{"compound": "Rb3TaPoSe3", "space_group": "R3m", "method": "r²SCAN+rVV10", "ab-plane effective electron mass [mₑ]": 1.7, "electron mass parallel to the c-axis [mₑ]": 0.89}
{"compound": "Tl2HgPaBr6", "space_group": "P1", "method": "r²SCAN+rVV10", "electron band mass [mₑ]": 11.00}
{"compound": "C15H12Cl2N2", "space_group": "P-1", "method": "r²SCAN+rVV10", "calculated energy gap [eV]": 3.09}
{"compound": "KRhF4", "space_group": "P21/c", "method": "r²SCAN shifted to the HSE06 gap", "589 nm index of refraction with vibration direction approximately normal to (100)": 1.69, "n(589 nm) at 3° from c": 1.80, "index of refraction along b at a wavelength of 589 nm": 1.84}